Computed values

Compound  Symmetry  Case  lab value  Theory  Remark  Result
Ge1 Pt1 Ti1  #216  constrained to the HfPtGe lattice  -  DFT-PBE  -  calculated direct band gap 1.508 eV
Cu1 Ga1 Si1  #129  -  -  DFT-PBE  doubtful  density of electronic states g(E) within roughly 0.4 eV on either side of the Fermi level 0.286 states/eV per atom; ΔE relative to the F-43m configuration -23.56 meV atom⁻¹
Al1 In1 O3  #194  -  -  DFT-PBEsol  -  effective mass of electrons 0.27 m₀
Ge1 Sb2 Se4  #119  pressurized to 0.5 GPa  -  DFT-PBEsol  -  calculated E_gap 0.00 eV
Al6 Cu4 Ni1 Ru1  #10  -  -  SevenNet-0 (machine-learned potential)  -  ΔE_f -0.32 eV per atom
Cd2SSe  P3m1  -  -  PBE+D3(BJ)  -  lowest ω_opt(Γ) (< 0 if imaginary) 33.00 cm^-1
Ga3 N2 P1  #156  -  -  DFT-PBEsol  -  ΔE_f -0.32 eV per atom
C5 Ta3 W2  #166  shear strain of +5.4% between the [1-100] and [11-20] directions  -  PET-OMat-S (machine-learned potential)  -  strain energy E_s 16.66 meV atom⁻¹; shear stress 8.951 GPa
MoO₃-II  #11  under uniaxial strain of +1% in the [010] direction  unstrained MoO3 (α): band gap = 3.0 eV (approximate, reported values vary from 2.7 to 3.2 eV)  GW (G0W0 from PBEsol)  -  calculated E_gap 3.07 eV
As1 Bi1 F12 Li2  #2  -  -  RPBE  -  ΔE_f -2.26 eV per atom
N1 Nb1  #109  under biaxial strain of -2.25% in the (001) plane, other dimensions fixed  -  DFT-PBE  -  strain energy E_s 31.04 meV atom⁻¹; average in-plane normal stress (+ tensile, − compressive) -20.88 GPa
Cd1 P1 Te3  #12  +3.6% biaxial strain parallel to (001)  -  PBE+D3(BJ)  -  strain energy E_s 16.65 meV atom⁻¹; average in-plane normal stress (+ tensile, − compressive) 2.423 GPa
As2 Nb1 O10 Ta1  #6  -  -  DFT (r2SCAN)  -  effective mass of electrons 0.41 m₀
As1 Cd6 Sb3  #166  -  -  DFT (r2SCAN)  -  lattice constant a 9.287 Å; c 11.92 Å; crystal density 6.239 g cm⁻³; mean nearest-neighbour (NN) spacing 2.813 Å
As1 Bi1 K6  #123  -  -  MACE-MPA-0 (machine-learned potential)  -  K_0 13 GPa
Ba3 O7 Os1 Zr1  #107  -  -  hybrid DFT (HSE06)  -  magnetic moment per atom 0.17 μB per atom
Al1 Cu2 O4 Sc1  #12  shear strain of +6.75% between the [010] and [100] directions  -  PET-OMat-S (machine-learned potential)  -  strain energy E_s 4.762 meV atom⁻¹; shear stress 1.929 GPa
NbP  I41md  -  -  MACE-MPA-0 (machine-learned potential)  -  volume per atom 15.5 A^3/atom
CdZnSn2O6  R3  +0.5% biaxial strain in the (0001) plane  -  DFT-PBEsol  -  volume per atom 12.3 A^3/atom
Ba1 Hf2 O6 Pb1  #123  -  -  WC  doubtful  directionally averaged hole effective mass (harmonic mean) 1.520 m₀
Ge1 O8 Si3  #5  under uniaxial strain of -2% in the [001] direction  -  PET-OMAD-S (machine-learned potential)  -  volume per atom 14.4 A^3/atom
NaSnFBr2  P4/mmm  -  -  PET-MAD-S 1.6 (machine-learned potential)  without LO-TO splitting  highest optical phonon frequency at Γ 154 cm^-1
Se  Pm-3m  -  -  PET-OMAD-S (machine-learned potential)  doubtful: it includes the strain energy of another functional's geometry  total-energy difference E − E_P3121 92.82 meV atom⁻¹
Ta1 W1  #65  under uniaxial strain of +1.5% in the [100] direction  -  PET-OMAD-S (machine-learned potential)  -  strain energy E_s 1.906 meV atom⁻¹; tension-positive uniaxial stress 2.496 GPa